Cl occupying Ru sites at the coincidence-lattice interface of RuAl(110) against Si-terminated SiC(111) of the 3C polytype (most stable site, one solute atom per 1.64 nm², matched at 13:20 surface cells, rotated by 16.1°, SiC strained by 0.8% and -1.3%) was studied in r²SCAN (remark: an idealized interface, with no sites tried inside the SiC; the host has moments that may be an artifact), where its minimum Cl-Si distance from the solute equals 2.12 Å, its minimum Cl-Ru distance from the solute equals 2.41 Å, its minimum Cl-Al distance from the solute equals 2.47 Å, its Bader charge of the Cl solute equals -0.96 e, its local magnetic moment of the Cl solute from Hirshfeld analysis equals 0.00 μ_B and its volume of the Voronoi polyhedron around the Cl solute equals 16.7 Å3.